Computed values

formula, space group, functional, result
CaAu4Sn12 intermetallic, Im-3, r2SCAN, calculated electronic band gap Eg with SOC included 0.00 eV
K3La2YO6, C2/m, r2SCAN, electron effective mass mn* (density of states) 1.5 m0; conduction band effective density of states Nc at 300 K 4.4e+19 per cm³; splitting between the lowest and second-lowest conduction bands 0.52 eV; mh 3.7 m0; hole density-of-states effective mass 6.5 m0; valence-band effective DOS at 300 K 4.2e+20 per cm³
Ba6S5F, C2/m, r2SCAN+rVV10, density of electronic states at εF 0.23 per eV per atom
Zr3PdPt2Zn3, P-62m, r2SCAN, 4d orbital population per Zr atom (occupied states) 3.2; DOS-weighted average of E − EF over occupied Zr 4d states -2.53 eV; 4d orbital population per Pd atom (occupied states) 9.4; DOS-weighted average of E − EF over occupied Pd 4d states -3.50 eV; 5d orbital population per Pt atom (occupied states) 8.9; DOS-weighted average of E − EF over occupied Pt 5d states -4.15 eV